Simulation summary

barium dititanate (BaTi2O5) in C2/m, (010)-oriented surface, BaTi2O5 termination above BaTi2O5, from the bulk band edges by HSE06 => ionization potential 6.06 eV